Task: estimate the GGA-PBEsol result for InGaSbBi in #160.
Answer: density of states within about 0.4 eV of the Fermi level 0.123 states/eV per atom

Q: What does r2SCAN+D4 give for LaB6 in Pm-3m?
A: The density of states within about 0.4 eV of the Fermi level is 0.126 states/eV per atom.

Task: estimate the LDA result for As_Si (next to 5 Si and 5 Ti) in ordered TiGe0.5Si1.5 in #5 (dopant: As, 16.7%).
Answer: density of states within about 0.4 eV of the Fermi level 0.331 states/eV per atom

Task: estimate the LDA result for As_Ge (5-fold site) in LaIrGe3 in #107 (1/15 substitution).
Answer: density of states within about 0.4 eV of the Fermi level 0.326 states/eV per atom

Task: estimate the r²SCAN result for Cd_Au in AuCu3Sn4 in #12 (1/4 substitution).
Answer: density of states within about 0.4 eV of the Fermi level 0.329 states/eV per atom

Task: estimate the GGA-PBEsol result for rock-salt LaSb in Fm-3m.
Answer: density of states within about 0.4 eV of the Fermi level 0.183 states/eV per atom

Task: estimate the GGA-PBE result for SrInAl2Sb in #156.
Answer: density of states within about 0.4 eV of the Fermi level 0.311 states/eV per atom

Q: What does LDA (VWN) give for NiRhAs2Se6 in #5?
A: The density of states within about 0.4 eV of the Fermi level is 0.474 states/eV per atom.

Task: estimate the rVV10 result for a neutral Te vacancy (site 4 of 5) in AuSb2GaTe5 in P3m1 (36-atom cell).
Answer: density of states within about 0.4 eV of the Fermi level 0.480 states/eV per atom

Task: estimate the AM05 result for TaV2B6 in #166.
Answer: density of states within about 0.4 eV of the Fermi level 0.434 states/eV per atom

Task: estimate the PBE+D3(BJ) result for Sb_Ti in TiMoS2Se2 in #187 (1/4 substitution).
Answer: density of states within about 0.4 eV of the Fermi level 0.316 states/eV per atom

Q: What does GGA-PBE give for V_C× (site 2 of 2) in Si3C2 in #166 (supercell of 40 atoms)?
A: The density of states within about 0.4 eV of the Fermi level is 0.208 states/eV per atom.

Q: What does PW91 give for V_Zr× in ZrTiNbN3 in #44 (supercell of 30 atoms)?
A: The density of states within about 0.4 eV of the Fermi level is 0.365 states/eV per atom.

Q: What does GGA-PBEsol give for Ta6SnPb in Pm-3 (remark: doubtful)?
A: The density of states within about 0.4 eV of the Fermi level is 0.891 states/eV per atom.

Q: What does RPBE give for Ga_Al in NbRu2Al in #123 (dopant: Ga, 25%)?
A: The density of states within about 0.4 eV of the Fermi level is 0.335 states/eV per atom.

Task: estimate the r²SCAN result for BaZrAl4Ge4 in #10 (remark: doubtful: the k-mesh, or the interpolation on it, may be too coarse).
Answer: density of states within about 0.4 eV of the Fermi level 0.357 states/eV per atom